| Crystal | Theory | Remark | Result |
|---|---|---|---|
| SiBrI$_3$(ads) → SiBrI$_2$(ads) + I(ads) on Si-terminated tetragonal WSi$_2$(112) | rev-vdW-DF2 | - | r(Si···I) of the scissile bond in the transition structure 3.96 Å; absolute value of the transition-state imaginary frequency, frozen slab 13 cm^-1; net adsorbate charge at the transition state from Bader analysis -0.73 e; zero-point energy correction to the forward activation energy 0.00 eV |
| the reaction SiH2I* → SiH2* + I* on Si-terminated Mo3Si(110) | rev-vdW-DF2 | - | r(Si···I) of the scissile bond in the transition structure 3.28 Å; absolute value of the transition-state imaginary frequency, frozen slab 91 cm^-1; net adsorbate charge at the transition state from Bader analysis -0.31 e; zero-point energy correction to the forward activation energy -0.02 eV |
| formation of cyclo[C(CH$_2$CH$_3$)(SiI$_2$)CHCHCHCH]* and I* from cyclo[C(CH$_2$CH$_3$)(SiI$_3$)CHCHCHCH]* on the Si termination of IrSi(011) (lattice constants b < a < c) | rev-vdW-DF2 | - | r(Si···I) of the scissile bond in the transition structure 3.33 Å; absolute value of the transition-state imaginary frequency, frozen slab 26 cm^-1; net adsorbate charge at the transition state from Bader analysis -0.86 e; zero-point energy correction to the forward activation energy -0.02 eV |
| elementary step SiH$_2$I* → SiH$_2$* + I* at the Ni/Si-terminated (111) surface of NiSi | rev-vdW-DF2 | - | r(Si···I) of the scissile bond in the transition structure 2.96 Å; absolute value of the transition-state imaginary frequency, frozen slab 106 cm^-1; net adsorbate charge at the transition state from Bader analysis -0.02 e; zero-point energy correction to the forward activation energy -0.02 eV |
| the reaction SiH2I* → SiH2* + I* on Co/Si-terminated CoSi(100) | rev-vdW-DF2 | the saddle has no imaginary mode on a rigid slab | r(Si···I) of the scissile bond in the transition structure 3.29 Å; net adsorbate charge at the transition state from Bader analysis -0.06 e; zero-point energy correction to the forward activation energy -0.01 eV |
| SiHI$_2$(ads) → SiHI(ads) + I(ads) on Si-terminated tetragonal MoSi$_2$(112) | rev-vdW-DF2 | - | r(Si···I) of the scissile bond in the transition structure 2.75 Å; absolute value of the transition-state imaginary frequency, frozen slab 19 cm^-1; net adsorbate charge at the transition state from Bader analysis -0.27 e; zero-point energy correction to the forward activation energy -0.02 eV |
| the reaction SiICH2CHCH2* → SiCH2CHCH2* + I* on Si-terminated MnP-type RhSi(011) (axes b < a < c) | rev-vdW-DF2 | - | r(Si···I) of the scissile bond in the transition structure 3.61 Å; absolute value of the transition-state imaginary frequency, frozen slab 73 cm^-1; net adsorbate charge at the transition state from Bader analysis -0.81 e; zero-point energy correction to the forward activation energy -0.02 eV |
| elementary step SiCl$_3$I* → SiCl$_3$* + I* on the Si-terminated (011) surface of PtSi (axes b < a < c) | rev-vdW-DF2 | - | r(Si···I) of the scissile bond in the transition structure 2.56 Å; absolute value of the transition-state imaginary frequency, frozen slab 119 cm^-1; net adsorbate charge at the transition state from Bader analysis -0.01 e; zero-point energy correction to the forward activation energy -0.02 eV |
| loss of one I atom from adsorbed SiFI to the surface, forming SiF* and I*, on Si-terminated CoSi$_2$(111) | rev-vdW-DF2 | - | r(Si···I) of the scissile bond in the transition structure 3.52 Å; absolute value of the transition-state imaginary frequency, frozen slab 113 cm^-1; net adsorbate charge at the transition state from Bader analysis -0.08 e; zero-point energy correction to the forward activation energy -0.02 eV |
| the reaction SiCl2I* → SiCl2* + I* on Si/Ti-terminated C54-TiSi2(131) (axes a < b < c) | rev-vdW-DF2 | - | r(Si···I) of the scissile bond in the transition structure 2.97 Å; absolute value of the transition-state imaginary frequency, frozen slab 47 cm^-1; net adsorbate charge at the transition state from Bader analysis -0.64 e; zero-point energy correction to the forward activation energy -0.01 eV |
| the reaction SiI2OCH(CH2N(CH3)2)(CH3)* → SiIOCH(CH2N(CH3)2)(CH3)* + I* on Si-terminated NiSi2(111) | rev-vdW-DF2 | - | r(Si···I) of the scissile bond in the transition structure 3.21 Å; absolute value of the transition-state imaginary frequency, frozen slab 45 cm^-1; net adsorbate charge at the transition state from Bader analysis -0.39 e; zero-point energy correction to the forward activation energy -0.03 eV |
| the reaction cyclo[C(CH2CH3)(SiI)CHCHCHCH]* → cyclo[C(CH2CH3)(Si)CHCHCHCH]* + I* on Ru/Si-terminated CsCl-type RuSi(110) | rev-vdW-DF2 | close to its periodic image, so may depend on the cell's size; DFT didn't follow the whole path | r(Si···I) of the scissile bond in the transition structure 3.10 Å; absolute value of the transition-state imaginary frequency, frozen slab 27 cm^-1; net adsorbate charge at the transition state from Bader analysis -0.20 e; zero-point energy correction to the forward activation energy -0.02 eV |
| loss of one I atom from adsorbed SiIN(CH$_3$)$_2$ to the surface, forming SiN(CH$_3$)$_2$* and I*, on Si-terminated TaSi$_2$(10$\bar{1}$2) | rev-vdW-DF2 | - | r(Si···I) of the scissile bond in the transition structure 2.87 Å; absolute value of the transition-state imaginary frequency, frozen slab 48 cm^-1; net adsorbate charge at the transition state from Bader analysis -0.44 e; zero-point energy correction to the forward activation energy -0.03 eV |
| TiSi(210) surface reaction SiCl$_2$I* → SiCl$_2$* + I* (Si-terminated slab, cell edges b < c < a) | rev-vdW-DF2 | - | r(Si···I) of the scissile bond in the transition structure 3.27 Å; absolute value of the transition-state imaginary frequency, frozen slab 54 cm^-1; net adsorbate charge at the transition state from Bader analysis -0.82 e; zero-point energy correction to the forward activation energy -0.01 eV |